Q: What does r²SCAN give for Al2RuTi (space group F-43m) (+2.25% (111) biaxial strain, out-of-plane dimension fixed)?
A: The effective mass of electrons is 0.39 m0.

Q: What does GGA-PBEsol give for BeCaAsH (space group P3m1)?
A: The effective mass of electrons is 0.63 m0.

Task: estimate the GGA-PBEsol result for PbTaNbV2O11 (space group R3m) (+2% biaxial strain in the (0001) plane, other dimensions held).
Answer: effective mass of electrons 0.92 m0

Task: estimate the HISS result for C14H12F12I2N2 (space group P-1) (P = 6 GPa) (remark: doubtful).
Answer: effective mass of electrons 4.84 m0

Q: What does r²SCAN give for SnTi2ZrS8 (space group P3m1)?
A: The effective mass of electrons is 1.08 m0.

Task: estimate the AM05 result for Sr4SbNBr2 (space group P2_1/m).
Answer: effective mass of electrons 0.23 m0

Q: What does LDA give for BiGaRh2Nb2 (space group I-42d) (remark: doubtful)?
A: The effective mass of electrons is 0.20 m0.

Task: estimate the SCAN result for AlKSe2 (space group C2/c).
Answer: effective mass of electrons 0.27 m0